DFT results

r²SCAN+rVV10 run on freestanding (0001)-oriented film of wurtzite GaN (P63mc, 10 cation layers thick), 2×2 cell, with 1 × (N³⁻ added on the positive face and N³⁻ taken off on the negative face) per 35 Å² cell (remark: not checked against measurements) finished: layer-averaged bond length for cation layer 7 (layer 1 at the positive polar face) = 1.947 Å, layer-averaged bond length for cation layer 8 (layer 1 at the positive polar face) = 1.947 Å, layer-averaged bond length for cation layer 9 (layer 1 at the positive polar face) = 1.944 Å, layer-averaged bond length for cation layer 10 (layer 1 at the positive polar face) = 1.884 Å